Computed values

* α-quartz SiO2(0001) with 9.7 geminal silanols per nm², F atom (bonded to B; one of 3 alike) of intact adsorbed BF3, coverage 0.70 per nm²: PBEsol ΔSCF on r²SCAN+rVV10 geometries (remark: not checked against measurements) ΔEB(F 1s) relative to B-bonded F in BF3 gas -2.93 eV